PtNi₆Ge in P6̄m2, spin-polarized, FM by rMS-RPBEl => calculated bandgap 0.0 eV
BaSrHg₂Sb₂ in P3̄m1, at 2 gigapascals by WC => calculated bandgap 0.0 eV
Ag₂O₃ in Fdd2, shear strain of +3.38% between the [010] and [001] directions by M06-2X => calculated bandgap 4.9 eV
NbVIr₁₀ in C2/m, keeping the ZrNbIr₁₀ lattice by SCAN+rVV10 => calculated bandgap 0.0 eV
CsHTe in P2₁/m by HSE => calculated bandgap 3.4 eV
La₃In₄Ge₂ in C2/m, (001) biaxial strain, ε = +1.5% by HSE => calculated bandgap 0.0 eV
ScGe3BiTe6 in R3m, at 2 GPa by r²SCAN+rVV10 => calculated bandgap 0.0 eV
BaCF in C2/m, +3% shear strain between [100] and [010] by r²SCAN => calculated bandgap 3.5 eV
SrGdF₅ in P4/mmm by HSE => calculated bandgap 8.2 eV
CaMnPH in P6₃mc, keeping the CaZnPH lattice by HSE (remark: doubtful) => calculated bandgap 0.3 eV
MgMnSe2 in P-4m2, +1% biaxial strain in the (001) plane by GW (G₀W₀@r²SCAN) => calculated bandgap 2.7 eV
HfGa2F8 in C2/m by evGW0@r²SCAN => calculated bandgap 7.6 eV